First-principles data

We ran r2SCAN on orthorhombic TiB (Pnma) and found that its plasma energy is 4.5 eV, its root mean square Fermi speed is 0.42 ×10⁶ m/s, its states of both spins at Fermi level is 0.45 per eV per atom, its electron phonon coupling lambda is 0.29, its transport electron phonon coupling is 0.34 and its phonon energy below which half of the transport coupling lies is 34 meV. When hexagonal In₃Rh₂Hf₃ (P-62m) is calculated with r2SCAN, the plasma energy (a) is 2.5 eV and the plasma energy (c) is 5.2 eV.